Compound & Space group & System & Functional & Remark & Substitution energy [eV] \\
\hline
orthorhombic stannous sulfide & Pnma, No. 62 & Mo replacing Sn ($\mathrm{Mo_{Sn}}$), substituted fraction x = 1/16 & r2SCAN+rVV10 & doubtful: it includes the strain energy of another functional's geometry & 2.0 \\
cubic LaYAgZn & F$\bar{4}$3m, No. 216 & Ni replacing Ag ($\mathrm{Ni_{Ag}}$), substituted fraction x = 1/8 & r2SCAN+rVV10 & doubtful: it includes the strain energy of another functional's geometry & 0.1 \\
triclinic In$_3$Ga$_2$AsSb$_4$ & P1, No. 1 & Pb replacing In ($\mathrm{Pb_{In}}$) (next to 1 As and 3 Sb), substituted fraction x = 1/9 & rMS-RPBEl & doubtful: it includes the strain energy of another functional's geometry & 0.8 \\
rhombohedral Pd$_3$Te$_8$ & R$\bar{3}$, No. 148 & Pt replacing Pd ($\mathrm{Pt_{Pd}}$), substituted fraction x = 1/9 & WC & doubtful: it includes the strain energy of another functional's geometry & 0.1 \\